DFT results

crystal, space group, system, theory, remark, result
W₂NCl₈, "P1̄, triclinic", "C substitutional on N, 1-in-4 replacement", DFT-LDA, -, density of states within about 0.4 eV of the Fermi level 0.524 states/eV per atom
NiCo₄Si₅, "P4/m, tetragonal", "Ag substitutional on Ni, 1-in-4 replacement", r2SCAN meta-GGA, "doubtful: the cells may differ in a second way, such as a distortion that only some of them made, so their differences needn't come from the stated change", density of states within about 0.4 eV of the Fermi level 0.422 states/eV per atom; spin polarisation near the Fermi level -12.13 %; net spin moment of the cell 6.544 μB; largest spin moment on one atom 0.482 μB
LaGe, "Pnma, orthorhombic", -, HSE06 hybrid DFT, -, density of states within about 0.4 eV of the Fermi level 0.603 states/eV per atom
In₂Au, "Fm3̄m, cubic", "Lu substitutional on In, 1-in-16 replacement", HSE06 hybrid DFT, -, density of states within about 0.4 eV of the Fermi level 0.292 states/eV per atom
Al₂AgNi₃Ti₆, "I4mm, tetragonal", -, r2SCAN meta-GGA, -, density of states within about 0.4 eV of the Fermi level 1.058 states/eV per atom
Ir₄VLa₂Si₃, "P4̄m2, tetragonal", "neutral Ir interstitial, supercell size: 30 atoms", DFT (PBEsol), -, density of states within about 0.4 eV of the Fermi level 0.584 states/eV per atom; largest spin moment on one atom 0.000 μB
La₆SbBi₅, "C2/m, monoclinic", "As substitutional on Bi (site 1 of 3), 1-in-15 replacement", r2SCAN meta-GGA, -, density of states within about 0.4 eV of the Fermi level 0.133 states/eV per atom
Ba₅SbP₂, "Fmmm, orthorhombic", "neutral Sb vacancy defect, supercell size: 32 atoms", r2SCAN meta-GGA, -, density of states within about 0.4 eV of the Fermi level 0.560 states/eV per atom
Ag₅Pd₆Mg, "C2/m, monoclinic", "neutral Pd vacancy defect (next to 7 Ag, 1 Mg and 4 Pd), supercell size: 36 atoms", r2SCAN+D3(BJ), -, density of states within about 0.4 eV of the Fermi level 0.388 states/eV per atom
GaCo₄V₂Mn, "I4mm, tetragonal", -, GAM, -, density of states within about 0.4 eV of the Fermi level 0.693 states/eV per atom; spin polarisation near the Fermi level 43.76 %; largest spin moment on one atom 3.360 μB
InSc₈S₄, "I4/m, tetragonal", -, OFR2, -, density of states within about 0.4 eV of the Fermi level 0.654 states/eV per atom
InCu₂Au, "I4̄m2, tetragonal", -, r2SCAN meta-GGA, -, density of states within about 0.4 eV of the Fermi level 0.280 states/eV per atom